Simulation summary

| Formula | Functional | Adatom–Au bond length (shortest) at the lowest-barrier diffusion transition state [Å] | Adatom height at the transition state of the easiest hop, relative to the clean surface's outermost atom [Å] | net Bader charge at the saddle point of the lowest-energy hopping path [e] | Hirshfeld spin moment (absolute value) of the diffusing adatom at the top of the lowest hopping barrier [μ_B] |
|---|---|---|---|---|---|
| P monomer on Au(100) | r2SCAN+rVV10 | 2.26 | 1.64 | 0.21 | 0.00 |